Q: What does r2SCAN meta-GGA give for BaSrBiInS5 in Cmc21?
A: The mean distance from Sr to its 8 nearest neighbours is 3.211 Å.